Computed values

1. Sc2HfTaO (P4/mmm): HSE06 (remark: doubtful: it includes the strain energy of another functional's geometry) formation energy -1.1 eV/atom
2. SrPdAu4 (F-43m): LAK formation energy -0.5 eV/atom
3. LuScTe (P4/nmm): optB88-vdW formation energy -0.7 eV/atom
4. MgSc2C (R-3m): HSE06 formation energy -0.5 eV/atom
5. Li3YAs2 (P-3m1): HSE06 (remark: doubtful: it includes the strain energy of another functional's geometry) formation energy -1.2 eV/atom
6. YHf2NbO8 (I-4): r2SCAN+rVV10 formation energy -3.6 eV/atom
7. LaSbO4 (C2/c): PBEsol formation energy -2.4 eV/atom
8. Sr2SI2 (R-3m): r2SCAN+D3(BJ) formation energy -2.3 eV/atom